DFT results

## W2SSe2Te [P3m1], arsenic substituting for selenium (As_Se) (site 2 of 2), substitution level 1/8
r²SCAN+D3(BJ) results
unit-cell edge length a: 3.331 Å
c lattice constant: 13.01 Å
mean dopant-site bond length (CN = 3): 2.557 Å
volume change per atom: -0.693 %

## ScPtGe [Pnma]
PET-OMat-S (machine-learned potential) results
cell volume per atom: 17.7 Å3/atom

## Y6RuSb2 [P-62m], (10-10) surface, 21.1 Å film
HSE12s results
density of states within about 0.2 eV of the Fermi energy: 0.753 states/eV per atom

## YScGa [Pnma], (001) facet, 8.2 Å thick film
DFT-PBEsol results
density of states within about 0.2 eV of the Fermi energy: 1.326 states/eV per atom